Simulation summary

TaCl5 on an AlN(0001) slab with NH2 on three out of four top Al atoms and NH3 on the others, 1.00 intact molecules per nm² by r²SCAN+rVV10 (remark: the slab has an unscreened polarization field) -> net Bader charge of the adsorbate -0.10 e, adsorbate-induced shift of the vacuum level 0.61 eV
adsorbed SiH3SiH2 on Rh(111) with preadsorbed Cl at 4.0 atoms/nm², 1.01 nm² of surface per periodic cell by rev-vdW-DF2 (remark: a bond is so stretched that an adsorbate may be little more than its pieces; an adsorbed state may be short-lived) -> net Bader charge of the adsorbate 1.47 e, Δφ on adsorption -0.20 eV, largest harmonic frequency of the adsorbed species 2135 cm⁻¹
GaMe3 adsorbed on chlorinated rutile TiO2(110), with 2.6 terminal Cl and 2.6 bridging Cl per nm², 0.87 intact molecules per nm² by r²SCAN+rVV10 (remark: at best metastable, as a reacted form is lower in r2SCAN+rVV10) -> net Bader charge of the adsorbate 0.11 e, adsorbate-induced shift of the vacuum level -0.27 eV
Mo(N(CH3)2)4 adsorbed on Mo(110) precovered with 11.4 Si per nm², 1.75 nm² of surface per periodic cell by rev-vdW-DF2 (remark: includes a transfer of charge that depends on the cell, and is probably overstated) -> net Bader charge of the adsorbate 0.54 e, Δφ on adsorption -1.68 eV, largest harmonic frequency of the adsorbed species 3021 cm⁻¹
CCHCHCHCCHC adsorbed on Ni(111) by rev-vdW-DF2 -> net Bader charge of the adsorbate -1.15 e, ΔΦ upon adsorption (1 adsorbate per 0.85 nm²) -0.92 eV, largest harmonic frequency of the adsorbed species 3073 cm⁻¹
CO2 adsorbed on hydroxylated monoclinic HfO2(-111), with 2.3 terminal OH, 2.3 bridging OH and 2.3 H2O per nm², coverage 0.76 per nm², intact by r²SCAN+rVV10 -> net Bader charge of the adsorbate -0.23 e, adsorbate-induced shift of the vacuum level 0.41 eV
Al(dmap)I adsorbed on Al-terminated θ-CuAl2(001), dmap: 1-dimethylamino-2-propoxide by rev-vdW-DF2 -> net Bader charge of the adsorbate -0.66 e, ΔΦ upon adsorption (1 adsorbate per 1.46 nm²) -0.92 eV, largest harmonic frequency of the adsorbed species 3046 cm⁻¹
SF6 on clean GaN(10-10), 1.01 intact molecules per nm² by r²SCAN+rVV10 (remark: at best metastable, as a reacted form is lower in r2SCAN+rVV10) -> net Bader charge of the adsorbate -0.04 e, adsorbate-induced shift of the vacuum level -0.34 eV
thiophene adsorbed on 4H-SiC(0001), with one OH on each top Si atom, 1.02 intact molecules per nm² by r²SCAN+rVV10 (remark: an idealized termination) -> net Bader charge of the adsorbate 0.04 e, adsorbate-induced shift of the vacuum level -0.06 eV
CF2 on pristine hexagonal wurtzite ZnO(10-10), 0.75 intact molecules per nm² by r²SCAN+rVV10 (remark: a bond of the surface opens) -> net Bader charge of the adsorbate 0.09 e, adsorbate-induced shift of the vacuum level 0.38 eV
adsorbed NH2 on Ru(0001) with preadsorbed O at 7.9 atoms/nm², 1.02 nm² of surface per periodic cell by rev-vdW-DF2 -> net Bader charge of the adsorbate -0.22 e, Δφ on adsorption -0.50 eV, largest harmonic frequency of the adsorbed species 3411 cm⁻¹
ruthenocene on a clean titanium (0001) surface, 0.84 intact molecules per nm² by r²SCAN+rVV10 (remark: partly dissociated, with a bond stretched by over 18%; may include a change of the slab's magnetic state; the slab's magnetism is unchecked; the slab's magnetism is probably much exaggerated; at best metastable, as a reacted form is lower in r2SCAN+rVV10; some Bader basins are ill defined) -> net Bader charge of the adsorbate -3.15 e
CH3NH adsorbate on the mixed molybdenum/nitrogen termination of beta-Mo2N(001) by rev-vdW-DF2 -> net Bader charge of the adsorbate -0.48 e, ΔΦ upon adsorption (1 adsorbate per 1.08 nm²) -0.33 eV, largest harmonic frequency of the adsorbed species 3350 cm⁻¹
MoH2(cyclo[CCHCHCHCH])Cp adsorbed on Si-terminated Mo3Si(110) by rev-vdW-DF2 -> net Bader charge of the adsorbate -0.85 e, ΔΦ upon adsorption (1 adsorbate per 2.03 nm²) -0.49 eV, largest harmonic frequency of the adsorbed species 3159 cm⁻¹
Ni(CH3CH(CH2)NC(CH3)NCH(CH3)CH3) adspecies on (110)-oriented NiAl ending in a mixed Al/Ni layer by rev-vdW-DF2 -> net Bader charge of the adsorbate -1.53 e, ΔΦ upon adsorption (1 adsorbate per 1.64 nm²) -1.02 eV, largest harmonic frequency of the adsorbed species 3099 cm⁻¹
adsorbed Ti(NH3)Cl on N/Ti-terminated TiN(100) by rev-vdW-DF2 -> net Bader charge of the adsorbate 0.36 e, ΔΦ upon adsorption (1 adsorbate per 1.07 nm²) -0.34 eV, largest harmonic frequency of the adsorbed species 3397 cm⁻¹
CCHCHCHCCHC* on Ir(111) by rev-vdW-DF2 -> net Bader charge of the adsorbate -0.85 e, ΔΦ upon adsorption (1 adsorbate per 1.03 nm²) -1.14 eV, largest harmonic frequency of the adsorbed species 3078 cm⁻¹
COS on clean RuAl(110), 1.00 intact molecules per nm² by r²SCAN+rVV10 (remark: at best metastable, as a reacted form is lower in r2SCAN+rVV10) -> net Bader charge of the adsorbate -1.43 e, ΔΦ 0.24 eV
surface-bound Ta(N(CH3)2) on Al3Ta (110), Al-terminated by rev-vdW-DF2 -> net Bader charge of the adsorbate -0.55 e, ΔΦ upon adsorption (1 adsorbate per 1.4 nm²) -0.28 eV, largest harmonic frequency of the adsorbed species 2999 cm⁻¹
adsorbed Al(C2H5)3Cl on Al/Sc-terminated Al3Sc(111) by rev-vdW-DF2 -> net Bader charge of the adsorbate -0.93 e, ΔΦ upon adsorption (1 adsorbate per 1.16 nm²) 0.06 eV, largest harmonic frequency of the adsorbed species 2990 cm⁻¹
CH2CHCH2* on the Ni-terminated δ-Ni2Si(100) surface (axes b < a < c) by rev-vdW-DF2 -> net Bader charge of the adsorbate -0.18 e, ΔΦ upon adsorption (1 adsorbate per 1.05 nm²) -0.40 eV, largest harmonic frequency of the adsorbed species 3117 cm⁻¹
CH3C(C)CH3 on Al-terminated γ-TiAl(110) by rev-vdW-DF2 -> net Bader charge of the adsorbate -2.02 e, ΔΦ upon adsorption (1 adsorbate per 1.37 nm²) -0.16 eV, largest harmonic frequency of the adsorbed species 2988 cm⁻¹
BMe3 adsorbed on hydroxylated monoclinic ZrO2(-111), with 4.5 bridging OH per nm², 0.75 intact molecules per nm² by r²SCAN+rVV10 (remark: a bond of the surface opens) -> net Bader charge of the adsorbate -0.01 e, adsorbate-induced shift of the vacuum level 0.04 eV
AlCl3 adsorbed on hydroxylated α-Al2O3(0001), with 5.1 terminal OH and 5.1 bridging OH per nm², coverage 0.73 per nm², intact by r²SCAN+rVV10 (remark: a bond of the surface opens) -> net Bader charge of the adsorbate 0.03 e, adsorbate-induced shift of the vacuum level -0.73 eV
W(cyclo[CCHCHCHCH])Cp adsorbed on W(110) by rev-vdW-DF2 -> net Bader charge of the adsorbate -0.95 e, ΔΦ upon adsorption (1 adsorbate per 1.78 nm²) -0.77 eV, largest harmonic frequency of the adsorbed species 3155 cm⁻¹
atomic I adsorbed on Ni/Si-terminated NiSi(111) precovered with 1.9 (Cp) per nm², 1.54 nm² cell by rev-vdW-DF2 -> net Bader charge of the adsorbate -0.49 e, Δφ on adsorption 0.20 eV, largest harmonic frequency of the adsorbed species 119 cm⁻¹
NH3/m-WO3(001) (clean surface), 0.92 intact molecules per nm² by r²SCAN+rVV10 -> net Bader charge of the adsorbate 0.13 e, adsorbate-induced shift of the vacuum level -0.61 eV
C2H4 on unpassivated, bare Co(0001), 1.19 intact molecules per nm² by r²SCAN+rVV10 -> net Bader charge of the adsorbate -0.45 e, ΔΦ -0.72 eV, adsorbate spin magnetic moment from Hirshfeld partitioning (absolute value) 0.12 Bohr magnetons
CO2 on α-cristobalite SiO2 (101) with 4.9 CH3 groups bonded to Si per square nanometre, 0.61 intact molecules per nm² by r²SCAN+rVV10 (remark: at best metastable, as a reacted form is lower in r2SCAN+rVV10) -> net Bader charge of the adsorbate -0.02 e, adsorbate-induced shift of the vacuum level 0.03 eV
CH2N adsorbed on Si-terminated PtSi(011) (axes b < a < c) by rev-vdW-DF2 -> net Bader charge of the adsorbate -0.73 e, ΔΦ upon adsorption (1 adsorbate per 1.58 nm²) -0.20 eV, largest harmonic frequency of the adsorbed species 2976 cm⁻¹
SiI4 adsorbate on a tetragonal MoSi2(112) slab with Si termination and a pre-existing Si adlayer of 7.3 atoms/nm², 1.24 nm² of surface per periodic cell by rev-vdW-DF2 (remark: the search may have missed a lower arrangement of the layer) -> net Bader charge of the adsorbate -0.02 e, Δφ on adsorption -0.19 eV, largest harmonic frequency of the adsorbed species 385 cm⁻¹
adsorbed Si2 on Co/Si-terminated CoSi(100) by rev-vdW-DF2 -> net Bader charge of the adsorbate 0.21 e, ΔΦ upon adsorption (1 adsorbate per 1.17 nm²) 0.13 eV, largest harmonic frequency of the adsorbed species 297 cm⁻¹